Simulation summary

| formula | space group | case | method | remark | result |
|---|---|---|---|---|---|
| orthorhombic PtFrH | Cmcm, #63 | - | DFT (PBEsol) | without LO-TO splitting | top optical phonon 1615 cm-1 |
| cubic Zr3SiC | Pm-3m, #221 | - | DFT (LDA) | - | energy of formation -0.5 eV/atom |
| hexagonal GaInZn4O7 | P6_3/mmc, #194 | - | DD-r2SCANH | - | calculated smallest direct gap 3.746 eV |
| LiHfPtAl | F-43m | - | hybrid DFT (HSE06) | - | bulk modulus 150 GPa |
| hexagonal SnNiMo | P6_3/mmc, #194 | - | PET-OMat-S (machine-learned potential) | - | elastic constant C44 53.96 GPa; Poisson's ratio (Hill average) 0.352; longitudinal speed of sound in a polycrystal 4.906 km/s; transverse speed of sound in a polycrystal 2.343 km/s; elastic Debye temperature 313.7 K |
| SrNiCuSi | P63mc | - | DFT (r2SCAN) | - | energy of formation -0.4 eV/atom |
| tetragonal AuPd2 | I4/mmm, #139 | - | hybrid DFT (HSE06) | without LO-TO splitting | top optical phonon 182 cm-1 |
| rhombohedral ZnAgPdCa | R3m, #160 | - | vdW-DF | - | energy of formation -0.5 eV/atom |
| cubic SnTi3 | Pm-3m, #221 | -1.6% biaxial strain in the (001) plane | DFT (r2SCAN) | - | lowest optical phonon at the zone centre (negative if imaginary) 150.1 cm⁻¹ |
| Zr4AlSiN2 | P-6m2 | - | DFT (PBEsol) | - | lowest optical phonon at the zone centre (negative if imaginary) 81.84 cm⁻¹; resistivity from phonons at 300 K (in the basal plane) 25.62 μΩ cm; resistivity from phonons at 300 K (along c) 55.27 μΩ cm; electron-phonon coupling constant λ 0.482; electrons' mean free path at 300 K 5.297 nm |
| CaAlGa3O7 | P1 | - | r2SCAN+D3(BJ)-ATM | doubtful: it includes the strain energy of another functional's geometry | energy of mixing from CaGa4O7 and CaAl4O7 in the C2/c structure 2.312 meV/atom |
| AgSnGaF6 | P312 | -3% biaxial strain in the (11-20) plane | hybrid DFT (HSE06) | - | calculated smallest direct gap 4.441 eV |